Computed values

Crystal; Symmetry; System; Method; Remark; Result
In3AlAs4; P-43m; interstitial Mg, an ordered alloy, with the pure elements as reservoirs; HSE06; "a lower state may be missing; not checked against measurements"; "energy of defect formation with the Fermi level at the gap centre 0.03 eV; q minimizing the formation energy E_f(q) at EF = Eg/2 above the VBM 2 e; defect formation energy at the valence band maximum (q = +2) -1.01 eV"
one Mg atom on free-standing monolayer h-BN with a six-atom hole (one ring) whose 6 rim atoms each carry one H; -; where it lands, in a periodic sheet of 72 atoms; r²SCAN+rVV10; -; "E_HOMO vs. vacuum level on the side with the atom -4.79 eV; lowest unoccupied molecular orbital (LUMO) energy with respect to the vacuum on the atom's side of the sheet -1.53 eV"
bare (110) face of molybdenum; -; "reaction Mo(CO)6 → Mo(CO)6* (between the inhibitors) at a full inhibitor layer of butylamine (bound by BuNH2 → C4H10N* + ½ H2; 5.9 per nm²), less one molecule per cell,, 10 Pa gas pressure, 1.54 nm² cell"; transition-state theory on r²SCAN+rVV10; "not checked against measurements; from a constrained structure, not a true saddle; its electronic state is in doubt; the top may be a constrained point on the way into the layer; with estimated vibrations"; "lg(r_net / s⁻¹) per site, competing pathways excluded, T = 150 °C -14.7; lg(r_net / s⁻¹) per site, competing pathways excluded, T = 250 °C -12.5; lg(r_net / s⁻¹) per site, competing pathways excluded, T = 350 °C -11.0"
gas-phase reaction ZrCl4(PMe3) → ZrCl4 + PMe3; -; -; a collision-limit estimate on ωB97M-V//PBE0-D3(BJ); not checked against measurements; "log10 k∞ (s⁻¹), upper bound, 200 °C 7.4; log10 k∞ (s⁻¹), upper bound, 300 °C 9.3; log10 k∞ (s⁻¹), upper bound, 400 °C 10.6"
Cu/Cu(111), single adatom at a B-type step with alternating Cu and Si edge atoms; -; -; transition-state theory on PBEsol with r²SCAN+rVV10's prefactor; "the same calculation in r2SCAN+rVV10 missed its lab check on barriers; the added element's arrangement is assumed"; "hop-over (roll-over) step-descent rate per path at 25 °C 3.1e+06 s⁻¹; hop-over (roll-over) step-descent rate per path at 100 °C 4.6e+07 s⁻¹; hop-over (roll-over) step-descent rate per path at 250 °C 1e+09 s⁻¹; hop-over (roll-over) step-descent rate per path at 400 °C 5.6e+09 s⁻¹"
the gas-phase reaction [La(iBu)3]2 → 2 La(iBu)3; -; -; r²SCAN-D4//PBE0-D3(BJ); not checked against measurements; ΔH_diss(298 K) 157.3 kJ mol⁻¹
the gas-phase dissociation Ru(CO)3(PH3)⁺ → Ru(CO)3 + PH3⁺; -; -; ωB97M-V//ωB97X-D3(BJ); not checked against measurements; fragmentation energy at 0 K 4.69 eV
*CH3CHCHC → *CH3CCHC + *H over Ru(10-11); -; -; harmonic transition-state theory on optB88-vdW//rev-vdW-DF2; the same calculation in rev-vdW-DF2 missed its lab check on barriers; "log10(kf/s⁻¹) at 200 °C 9.7; log10(kf/s⁻¹) at 300 °C 10.3; log10(kf/s⁻¹) at 400 °C 10.7; log10(k_rev/s⁻¹) at 300 °C, per site at unit coverages 7.3"
CFBr⁺ + I + 2e⁻ channel in electron ionization of gaseous CFBrI; -; -; ωB97M-V//ωB97X-D3(BJ); not checked against measurements; reaction threshold energy from thermochemistry at 0 K 11.01 eV
bare (110) face of tungsten; -; "reaction Si(nPr)(OMe)3 → C6H15O3Si* + H* (by C-H scission; Si(nPr)(OMe)3 = trimethoxy(propyl)silane), 1.13 nm² of surface per supercell"; optB88-vdW//r²SCAN+rVV10; r2SCAN+rVV10 missed its lab check on barriers; ETS relative to the separated reactants -1.44 eV
freestanding (011)-oriented HfO2 thin film 8 cation layers thick, cut from the ferroelectric orthorhombic Pca2_1 phase; -; polar axis: c, adsorbed NH3: 3 per face, cell area: 37 Å²; r²SCAN+rVV10; "not checked against measurements; includes the effect of the field from its faces' net charge"; "excess stress per surface in the direction of the 5.22 Å cell edge (positive values tensile) -2.16 N/m; half the slab's total excess 2D stress perpendicular to the 5.22 Å lattice vector (tensile positive) -1.20 N/m; magnitude of the excess shear stress per face along the 5.22 Å cell edge 0.12 N/m"
gaseous PtBr3⁺; -; singlet, cation of: platinum tribromide; ωB97X-D3(BJ); -; "vibrational wavenumber in the harmonic approximation (mode 1 out of 6, lowest first) 32 cm^-1; vibrational wavenumber in the harmonic approximation (mode 2 out of 6, lowest first) 52 cm^-1; vibrational wavenumber in the harmonic approximation (mode 3 out of 6, lowest first) 52 cm^-1; vibrational wavenumber in the harmonic approximation (mode 4 out of 6, lowest first) 291 cm^-1; vibrational wavenumber in the harmonic approximation (mode 5 out of 6, lowest first) 310 cm^-1; vibrational wavenumber in the harmonic approximation (mode 6 out of 6, lowest first) 311 cm^-1"
homogeneous gas reaction in which RhF6 and AlH(CH3)2 swap ligands to yield RhHF5 and Al(CH3)2F; -; -; ωB97X-D3(BJ); -; "length of the reacting Rh–F bond in the first reactant 1.81 Å; Rh–F Mayer bond order in the first reactant (reacting bond) 0.90; Hirshfeld stockholder charge of the first reactant's rhodium atom 1.05 e; separation between the Al and H atoms of the second reactant's reacting bond 1.59 Å; Mayer bond order (MBO) of the reactive Al–H bond in the second reactant 0.94; Hirshfeld (stockholder) charge of aluminum in the second reactant 0.55 e"
amorphous-phase In2O3; -; "In atom (bonded to 6 O; 2.62 Å from the defect) at interstitial H (charge +1; as a hydroxyl; nearest metals In at 2.6 Å, In at 2.6 Å, In at 2.9 Å, In at 3.0 Å and In at 3.2 Å)"; HSE06 on r²SCAN geometries; "such values missed their lab check, which had only other elements; a learned potential made the glass"; ¹¹⁵In quadrupolar coupling constant C_Q -229 MHz
unsupported 8-cation-layer Hf0.5Zr0.5O2 (101) slab cleaved from the tetragonal P42/nmc phase; -; indexed on a 3.6 × 3.6 × 5.2 Å cell, Hf and Zr in alternate planes, in-plane lattice relaxed, with areas as cut, bare; r²SCAN+rVV10; "not checked against measurements; the k-mesh can miss a band edge"; "EEA from the bulk CB edge on the high-vacuum-level side of the film 3.02 eV; depth of the bulk conduction band minimum below vacuum on the lower-vacuum-level side 2.76 eV"
cubic Nb; Im-3m, cubic; Ir substituting for Nb at the unstable stacking fault for 1/2[1-11] slip on (110); PBEsol on r²SCAN geometries; not checked against measurements; "segregation energy at the site closest to the fault plane (negative = bound) 0.355 eV; ΔE_seg (most favorable site near the fault, negative = segregation favored) 0.031 eV"